Computed values

At the r2SCAN+rVV10 level, a Pca2_1 HfO₂ (011) slab in vacuum (8 cation layers) (c-axis polarization, 5 H₂O added to each side of the slab, in-plane cell area 37 Å²) (remark: not checked against measurements; includes the effect of the field from its faces' net charge) shows an excess stress per surface in the direction of the 5.22 Å cell edge (positive values tensile) of -1.45 N/m, an excess stress per surface transverse to the 5.22 Å cell edge (positive values tensile) of -2.77 N/m and an absolute excess shear stress per surface along the 5.22 Å lattice vector of 0.03 N/m.